Q: What does GGA-PBE give for ilmenite-type ZnMnO3?
A: The computed minimum direct band gap is 1.56 eV.

Q: What does r2SCAN+U give for MnCr2O6 [P-31m]?
A: The maximum atomic magnetic moment μ_max is 2.96 μ_B, the saturation magnetization is 0.98 T, the magnitude of the spin polarization at the Fermi level is 100 % and the energy advantage of parallel spin alignment over the best alternative arrangement is 9.8 meV per magnetic atom.

Task: estimate the r2SCAN linear response, mean field result for orthorhombic F1 Fe2 K3 Te4 [Imm2].
Answer: mean-field Néel temperature T_N from linear-response theory 1017 K

Task: estimate the r²SCAN result for monoclinic B2 Be3 O6 [Cm].
Answer: volume 7 Å³/atom

Task: estimate the r2SCAN+rVV10 result for monoclinic B1 Cs1 Se3 Sn1 [Pm].
Answer: ΔH_f -0.6 eV per atom

Q: What does GGA-PBE give for tetragonal CuFeSe2 (copper iron selenide) [P-42m]?
A: The ΔH_f is -0.3 eV per atom.

Q: What does r²SCAN give for orthorhombic Hf3Ni2Ru2Si4 (hafnium nickel ruthenium silicide) [Imm2]?
A: The ΔH_f is -0.8 eV per atom.

Task: estimate the GGA-PBE result for Ag2BaTiS4 [Fddd].
Answer: net spin moment 0.0 μB per atom

Q: What does r²SCAN give for hexagonal Nd3Fe2Ni9B4 (neodymium iron nickel boride) [P6/mmm] (remark: 4f moments left out)?
A: The net spin moment is 0.3 μB per atom.

Task: estimate the r2SCAN+U+rVV10 result for monoclinic FeBr2·2H2O [Cm].
Answer: ΔH_f -1.0 eV per atom

Task: estimate the r²SCAN result for triclinic Mn3Cr2O8 (manganese chromium oxide) [P-1].
Answer: ΔH_f -2.1 eV per atom

Q: What does r²SCAN give for triclinic Pr4MgMn3O12 (praseodymium magnesium manganese oxide) [P-1]?
A: The ΔH_f is -3.0 eV per atom.

Q: What does r2SCAN with independent particles and G0W0's gap give for monoclinic B2 Na3 Nb3 O12 [Cc] (gap: G0W0, wavelength: 589, thickness: 500)?
A: The polarization anisotropy of the absorption onset is 0.12 eV, the abs. coeff. (589 nm) is 0.00 per μm, the high-frequency dielectric constant ε_∞ in the independent-particle approximation is 3.71 and the ν_d is 31.6.

Task: estimate the r²SCAN result for Lu4Ir7Ge6 [Im-3m].
Answer: ΔH_f -0.9 eV per atom

Task: estimate the r2SCAN with spin-orbit coupling in second variation result for tetragonal intermetallic FeNiPt2 [P4/mmm].
Answer: r2SCAN orbital moment on the atom with the largest magnetic moment 0.071 μ_B

Task: estimate the r²SCAN result for MgCrB4 [P6/mmm] (no spin).
Answer: volume 8 Å³/atom